Simulation summary

We ran r2SCAN with the gap of HSE06, with independent particles on monoclinic ZnBeSi2N4 (No. 7) and found that its largest principal value of the long-wavelength refractive index n∞ is 2.08 and its oscillator energy in the single-oscillator model of refractive index dispersion is 10.7 eV. We ran r2SCAN on Ca4LaIr (I4/m) and found that its avg. imaginary dielectric constant from band-to-band transitions (800–2500 nm) is 30.7, its average 700–1350 nm optical absorption per particle volume for a small spherical nanoparticle in water is 6.1 μm² per μm³ and its average 400–700 nm optical absorption per particle volume for a small spherical nanoparticle in water is 42.1 μm² per μm³.